First-principles data

Q: What does r2SCAN give for intergranular diffusion of zinc along the Σ5(210)[001] symmetrical tilt boundary of bcc molybdenum (remark: this method missed its lab check)?
A: The E$_{m}$(Zn_Mo–V_Mo) along [001] is 2.49 eV.